Task: estimate the PBEsol ΔSCF on r2SCAN+rVV10 geometries result for a C atom (bonded to 3 H and N; one of 2 alike) of intact adsorbed SiMe3(NMe2) on bare C54-TiSi2(001) (coverage 0.64 per nm²) (remark: not checked against measurements; the thin slab distorts; the surface is metastable, as it has a lower form; a bond of the surface opens).
Answer: core-level C 1s binding-energy shift (relative to C bonded to 3 H and N in gaseous SiMe3(NMe2), after adding the adsorbate-free surface's work function) -1.16 eV

Q: What does HSE06 ΔSCF on r2SCAN+rVV10 geometries give for a C atom (in CO2; bonded to 2 O, and to O of the surface) of reacted CO2 (inserted into a surface Si-O bond) on amorphous SiO$_2$ after drying, with 1.4 free OH/nm² and exposed, strained Si centers (adsorbed at an areal density of 0.69/nm²) (remark: not checked against measurements; one small patch, and a learned potential made the glass; the surface is metastable, as it has a lower form; other products may be lower; less sure, as electrons probably drifted into a level that the hole pulls down)?
A: The core-level C 1s binding-energy shift (relative to C bonded to 2 O in gaseous CO2) is -1.24 eV.

Q: What does PBEsol ΔSCF on r2SCAN+rVV10 geometries give for a C atom (in C6H14NSi; bonded to 3 H and C; one of 4 alike) of reacted SiH3(NiPr2) (split into C6H14NSi (on O and Ru) and 3 × H (on Ru)) on (2×2)-O/Ru(0001) (0.25 ML, hcp hollow) (adsorbed at an areal density of 0.99/nm²) (remark: not checked against measurements; other products may be lower; the hole is probably overscreened in this small cell)?
A: The core-level C 1s binding-energy shift (relative to C bonded to 3 H and C in gaseous SiH3(NiPr2), after adding the adsorbate-free surface's work function) is -0.47 eV.

Task: estimate the HSE06 ΔSCF on r2SCAN geometries result for Cl on the C site in 4H-silicon carbide (4H polytype, charge -1, on the C site with 4 Si at 1.88 to 1.90 Å, atom: C with 4 Si at 1.86 to 1.89 Å, 5.4 Å from the defect) (remark: such values missed their lab check).
Answer: core-level C 1s binding-energy shift (relative to the same site in the perfect crystal) -0.48 eV and core-level C 1s binding-energy shift (relative to the mean over C's sites in the perfect crystal) -0.51 eV

Task: estimate the HSE06 ΔSCF on r2SCAN+rVV10 geometries result for a C atom (in C2H6In; bonded to 3 H and In; one of 2 alike) of the adsorbed product of the step O-H* + InMe3 → O-InMe2* + CH4 on hydroxylated anatase TiO$_2$(001) at a terminal OH coverage of 4.7 nm⁻² (adsorbed at an areal density of 0.78/nm²) (remark: not checked against measurements; the real surface's full reconstruction is left out; the product may have lower forms).
Answer: core-level C 1s binding-energy shift (relative to C bonded to 3 H and In in gaseous InMe3) -0.50 eV

Q: What does r2SCAN ΔSCF on r2SCAN+rVV10 geometries give for a C atom (in C6H6N; bonded to H and 2 C; one of 5 alike) of the adsorbed product of the step OH* + aniline → NHPh* + H2O on hydroxylated α-Al2O3(0001), with 15.3 bridging OH per nm² (coverage 0.73 per nm²) (remark: not checked against measurements; the product may have lower forms)?
A: The core-level C 1s binding-energy shift (relative to C bonded to H and 2 C in gaseous aniline, 1.39 and 1.40 Å from its heavy neighbours) is -1.51 eV, the initial-state part of the C 1s shift (relative to C bonded to H and 2 C in gaseous aniline, 1.39 and 1.40 Å from its heavy neighbours) is -0.53 eV and the final-state (screening) part of the C 1s shift (relative to C bonded to H and 2 C in gaseous aniline, 1.39 and 1.40 Å from its heavy neighbours) is -0.98 eV.

Q: What does r2SCAN ΔSCF on r2SCAN+rVV10 geometries give for a C atom (bonded to O and Co, and to Rh of the surface; one of 2 alike) of intact adsorbed dicobalt hexacarbonyl tert-butylacetylene on clean Rh(111) surface (adsorbed at an areal density of 1.01/nm²) (remark: not checked against measurements; at best metastable, as a reacted form is lower)?
A: The core-level C 1s binding-energy shift (relative to C bonded to O and Co in gaseous CCTBA, after adding the adsorbate-free surface's work function) is -2.49 eV, the initial-state part of the C 1s shift (relative to C bonded to O and Co in gaseous CCTBA, after adding the adsorbate-free surface's work function) is 0.48 eV and the final-state (screening) part of the C 1s shift (relative to C bonded to O and Co in gaseous CCTBA, after adding the adsorbate-free surface's work function) is -2.97 eV.

Task: estimate the RPBE ΔSCF on r2SCAN+rVV10 geometries result for a C atom (in C3H9Si; bonded to 3 H and Si) of the adsorbed product of the step SiHMe3 → SiMe3* + H* on clean Mo(110) surface (adsorbed at an areal density of 0.89/nm²) (remark: not checked against measurements; the product may have lower forms).
Answer: core-level C 1s binding-energy shift (relative to C bonded to 3 H and Si in gaseous SiHMe3, after adding the adsorbate-free surface's work function) -1.59 eV

Q: What does r2SCAN ΔSCF on r2SCAN+rVV10 geometries give for a C atom (bonded to 3 H and Pt; C-Pt 2.03 Å; one of 2 alike) of intact adsorbed Pt(MeCp)Me3 on clean Ir(111) surface (adsorbed at an areal density of 0.98/nm²) (remark: not checked against measurements; a charge-transfer final state, so the main line may lie higher)?
A: The core-level C 1s binding-energy shift (relative to C bonded to 3 H and Pt in gaseous Pt(MeCp)Me3, after adding the adsorbate-free surface's work function) is 0.64 eV and the final-state (screening) part of the C 1s shift (relative to C bonded to 3 H and Pt in gaseous Pt(MeCp)Me3, after adding the adsorbate-free surface's work function) is -2.06 eV.

Task: estimate the HSE06 ΔSCF on r2SCAN+rVV10 geometries result for a C atom (bonded to 3 H and B; one of 3 alike) of intact adsorbed BMe3 on clean Si(100)-p(2×2) surface with asymmetric dimers (adsorbed at an areal density of 0.85/nm²) (remark: not checked against measurements; at best metastable, as a reacted form is lower).
Answer: core-level C 1s binding-energy shift (relative to C bonded to 3 H and B in gaseous BMe3) -2.32 eV

Task: estimate the HSE06 ΔSCF on r2SCAN+rVV10 geometries result for a C atom (in C4H12NSi; bonded to N and 3 C) of reacted SiH2(NHtBu)2 (split into C4H12NSi (on Hf and O) and C4H10N (on Hf)) on clean monoclinic HfO$_2$(-111) slab (adsorbed at an areal density of 0.76/nm²) (remark: not checked against measurements; other products may be lower).
Answer: core-level C 1s binding-energy shift (relative to C bonded to N and 3 C in gaseous SiH2(NHtBu)2) 0.56 eV

Task: estimate the RPBE ΔSCF on r2SCAN+rVV10 geometries result for a C atom (in C6H15O3Si; bonded to 3 H and C; one of 3 alike) of reacted Si(OEt)4 (split into C6H15O3Si (on Al and Ru) and C2H5O (on Al and Ru)) on bare, unpassivated (110) RuAl (adsorbed at an areal density of 1.00/nm²) (remark: not checked against measurements; other products may be lower).
Answer: core-level C 1s binding-energy shift (relative to C bonded to 3 H and C in gaseous Si(OEt)4, after adding the adsorbate-free surface's work function) -0.85 eV